{"compound": "InMg2Ta", "space_group": "P4/mmm", "method": "DFT-r2SCAN", "crystallographic density D_x [g/cm^3]": 7.357, "avg. NN distance r_NN [Å]": 2.986, "length of lattice vector a [Å]": 4.223, "lattice constant c [Å]": 4.358, "average distance from the Ta site to its 12 nearest neighbors [Å]": 3.018}
{"compound": "Nb11Fe", "space_group": "Immm", "method": "DFT-r2SCAN", "crystallographic density D_x [g/cm^3]": 8.613, "avg. NN distance r_NN [Å]": 2.749, "length of lattice vector a [Å]": 4.676, "unit cell dimension b [Å]": 6.538, "lattice constant c [Å]": 13.59, "average distance from the Fe site to its 8 nearest neighbors [Å]": 2.766}
{"compound": "Ag2BiIn", "space_group": "Pmmn", "method": "DFT-PBEsol", "crystallographic density D_x [g/cm^3]": 9.780, "length of lattice vector a [Å]": 3.734, "lattice constant c [Å]": 8.625, "average distance from the Ag site to its 8 nearest neighbors [Å]": 2.909}
{"compound": "InPSZn", "space_group": "R3m", "method": "DFT-r2SCAN", "crystallographic density D_x [g/cm^3]": 4.403, "avg. NN distance r_NN [Å]": 2.402, "length of lattice vector a [Å]": 4.033, "lattice constant c [Å]": 19.54, "average distance from the In site to its 4 nearest neighbors [Å]": 2.502}
{"compound": "BaKO6Sc2", "space_group": "P4/mmm", "method": "DFT-PBEsol", "crystallographic density D_x [g/cm^3]": 4.240, "avg. NN distance r_NN [Å]": 2.227, "length of lattice vector a [Å]": 4.133, "lattice constant c [Å]": 8.307, "average distance from the Sc site to its 6 nearest neighbors [Å]": 2.075}
{"compound": "BaNiS3", "space_group": "P63/mmc", "method": "DFT-PBEsol", "crystallographic density D_x [g/cm^3]": 4.740, "avg. NN distance r_NN [Å]": 2.459, "length of lattice vector a [Å]": 6.450, "lattice constant c [Å]": 5.683, "average distance from the S site to its 2 nearest neighbors [Å]": 2.267}
{"compound": "Mg3Se4Zn", "space_group": "P-43m", "method": "DFT-r2SCAN", "crystallographic density D_x [g/cm^3]": 3.714, "avg. NN distance r_NN [Å]": 2.513, "length of lattice vector a [Å]": 5.878, "average distance from the Se site to its 4 nearest neighbors [Å]": 2.546}
{"compound": "NiLiZn5", "space_group": "P4/mmm", "method": "DFT-r2SCAN", "crystallographic density D_x [g/cm^3]": 6.580, "avg. NN distance r_NN [Å]": 2.493, "length of lattice vector a [Å]": 4.200, "lattice constant c [Å]": 5.616, "average distance from the Li site to its 12 nearest neighbors [Å]": 2.733}
{"compound": "MgMnSi", "space_group": "P4/nmm", "method": "r2SCAN+D3(BJ)", "remark": "not the ground state", "crystallographic density D_x [g/cm^3]": 3.845, "avg. NN distance r_NN [Å]": 2.525, "length of lattice vector a [Å]": 3.810, "lattice constant c [Å]": 6.384, "average distance from the Mg site to its 8 nearest neighbors [Å]": 2.812}
{"compound": "In2Sb2Se3Te3", "space_group": "Pm", "method": "rVV10", "crystallographic density D_x [g/cm^3]": 5.920, "avg. NN distance r_NN [Å]": 2.861, "length of lattice vector a [Å]": 7.458, "unit cell dimension b [Å]": 4.204, "lattice constant c [Å]": 9.968, "conventional unit cell angle β [°]": 101.3}
{"compound": "SSe4Sn5", "space_group": "I4/mmm", "method": "DFT-PBEsol", "crystallographic density D_x [g/cm^3]": 6.076, "avg. NN distance r_NN [Å]": 2.922, "length of lattice vector a [Å]": 4.175, "lattice constant c [Å]": 29.52, "average distance from the Sn site to its 6 nearest neighbors [Å]": 2.952}
{"compound": "Al4BaS4Se4Sr", "space_group": "C222", "method": "DFT-HSE06", "crystallographic density D_x [g/cm^3]": 3.468, "avg. NN distance r_NN [Å]": 2.438, "length of lattice vector a [Å]": 6.089, "unit cell dimension b [Å]": 11.03, "lattice constant c [Å]": 11.08, "average distance from Ba to its 8 nearest neighbors [Å]": 3.329}